Zn_4/NH-TiN(111) (full NH layer on the next N sites), lowest form found, unreacted with the surface by r²SCAN+rVV10 (remark: this method missed its lab check; an idealized termination) → average adatom–adatom binding energy per atom of the cluster, isolated-adatom reference (positive = attractive) 0.38 eV, per-atom energy with the bulk metal as zero 1.09 eV, cluster binding energy per atom with respect to atoms in vacuum (> 0 if bound) 0.59 eV
a 4-atom Sn cluster on bare TiC(100), lowest form found, unreacted with the surface by GGA-PBEsol (remark: the same calculation in r2SCAN+rVV10 missed its lab check) → average adatom–adatom binding energy per atom of the cluster, isolated-adatom reference (positive = attractive) 0.97 eV, E_(N−1) + E1 − EN (adsorbed clusters and isolated adatom) 1.41 eV, fragmentation energy into adsorbed clusters of 2 and 2 atoms 1.34 eV
2-atom Mg cluster on the clean buckled-dimer Ge(100)-p(2×2) surface, lowest form found, unreacted with the surface by HSE06+D3(BJ)//r²SCAN+rVV10 (remark: the same calculation in r2SCAN+rVV10 missed its lab check; may include a change of the surface itself; the flat form may be barely stable, or a saddle; the flat form isn't level) → average adatom–adatom binding energy per atom of the cluster, isolated-adatom reference (positive = attractive) 0.10 eV, E_(N−1) + E1 − EN (adsorbed clusters and isolated adatom) 0.20 eV, cluster binding energy per atom with respect to atoms in vacuum (> 0 if bound) 1.86 eV
adsorbed Sn3 cluster on otherwise adsorbate-free wurtzite ZnO(10-10), lowest form found, unreacted with the surface by GGA-PBEsol (remark: the same calculation in r2SCAN+rVV10 missed its lab check; rests on an intact structure that is metastable against reacting with the surface) → average adatom–adatom binding energy per atom of the cluster, isolated-adatom reference (positive = attractive) 0.78 eV, E_(N−1) + E1 − EN (adsorbed clusters and isolated adatom) 1.42 eV
Au_4 cluster on a 1T-PtSe2 monolayer, lowest form found, unreacted with the surface by HSE06+D3(BJ)//r²SCAN+rVV10 (remark: the same calculation in r2SCAN+rVV10 missed its lab check) → average adatom–adatom binding energy per atom of the cluster, isolated-adatom reference (positive = attractive) 0.83 eV, cluster binding energy per atom with respect to atoms in vacuum (> 0 if bound) 2.22 eV, fragmentation energy into adsorbed clusters of 2 and 2 atoms 1.33 eV
Ti_6 on bare β-Mo2N-type tetragonal W2N(001), lowest form found, unreacted with the surface by GGA-PBEsol (remark: the same calculation in r2SCAN+rVV10 missed its lab check; the intact adatom is only metastable; a larger cell may hold a lower, longer shape; rests on an intact structure that is metastable against reacting with the surface; the surface is metastable, as it has a lower form) → average adatom–adatom binding energy per atom of the cluster, isolated-adatom reference (positive = attractive) 0.52 eV, E_(N−1) + E1 − EN (adsorbed clusters and isolated adatom) 0.76 eV
Sn5 supported on 4H-SiC(0001) with one H bonded to every surface Si atom, lowest form found, unreacted with the surface by GGA-PBEsol (remark: the same calculation in r2SCAN+rVV10 missed its lab check) → average adatom–adatom binding energy per atom of the cluster, isolated-adatom reference (positive = attractive) 2.25 eV, E_(N−1) + E1 − EN (adsorbed clusters and isolated adatom) 3.04 eV, fragmentation energy into adsorbed clusters of 3 and 2 atoms 4.43 eV
cluster of 5 Bi atoms on the bare InP(110) surface, lowest form found, unreacted with the surface by r²SCAN+rVV10 (remark: this method missed its lab check; may include a change of the surface itself) → average adatom–adatom binding energy per atom of the cluster, isolated-adatom reference (positive = attractive) 0.67 eV, E_(N−1) + E1 − EN (adsorbed clusters and isolated adatom) 0.41 eV, cluster binding energy per atom with respect to atoms in vacuum (> 0 if bound) 2.53 eV, fragmentation energy into adsorbed clusters of 3 and 2 atoms 1.39 eV
a 2-atom Mn cluster on Ta(110), lowest form found, unreacted with the surface by r²SCAN+rVV10 (remark: this method missed its lab check) → average adatom–adatom binding energy per atom of the cluster, isolated-adatom reference (positive = attractive) 0.02 eV, E_(N−1) + E1 − EN (adsorbed clusters and isolated adatom) 0.04 eV, cluster binding energy per atom with respect to atoms in vacuum (> 0 if bound) 3.47 eV
2-atom rhodium nucleus on the clean monoclinic WO3(001) surface, lowest form found, unreacted with the surface by GGA-PBEsol (remark: the same calculation in r2SCAN+rVV10 missed its lab check; an atom lies within the surface) → average adatom–adatom binding energy per atom of the cluster, isolated-adatom reference (positive = attractive) 0.04 eV, E_(N−1) + E1 − EN (adsorbed clusters and isolated adatom) 0.07 eV, per-atom energy with the bulk metal as zero 2.72 eV, cluster binding energy per atom with respect to atoms in vacuum (> 0 if bound) 3.96 eV
Nb_6/graphene, lowest form found, unreacted with the surface by rev-vdW-DF2 (remark: the same calculation in r2SCAN+rVV10 missed its lab check) → average adatom–adatom binding energy per atom of the cluster, isolated-adatom reference (positive = attractive) 3.29 eV, E_(N−1) + E1 − EN (adsorbed clusters and isolated adatom) 4.27 eV, per-atom energy with the bulk metal as zero 2.38 eV, fragmentation energy into adsorbed clusters of 4 and 2 atoms 5.47 eV, fragmentation energy into adsorbed clusters of 3 and 3 atoms 4.52 eV
3-atom Ta cluster on θ-TaN(0001) with a full layer of NH in the sites of the next N, lowest form found, including any reaction with the surface by r²SCAN+rVV10 (remark: this method missed its lab check; it reacts with the surface, and a lower structure may well be missing; the program warned about an electronic state; the slab's magnetism may be an artefact; an idealized termination) → average adatom–adatom binding energy per atom of the cluster, isolated-adatom reference (positive = attractive) 0.24 eV, per-atom energy with the bulk metal as zero -0.67 eV